Calculated properties

According to HSE06, TaTiHf4Si4 in P4/m has an energy of formation of -0.9 eV/atom.
According to LDA, Zr3CN in R32 (remark: doubtful: it includes the strain energy of another functional's geometry) has an energy of formation of -1.3 eV/atom.
At the r2SCAN level, RbCl2 in I4/mmm shows an energy of formation of -1.5 eV/atom.
At the MS-B86bl level, HfZr3Pd2 in P4mm shows an energy of formation of -0.5 eV/atom.
According to LDA, AlTaSe4 in P2/c (remark: doubtful: it includes the strain energy of another functional's geometry) has an energy of formation of -0.7 eV/atom.
At the LDA level, CoGe2 in I4/mcm shows an energy of formation of -0.2 eV/atom.
According to r2SCAN, Na2InAsI6 in R3 has an energy of formation of -0.9 eV/atom.
According to PBEsol, Si2AsN3 in P21 has an energy of formation of -0.2 eV/atom.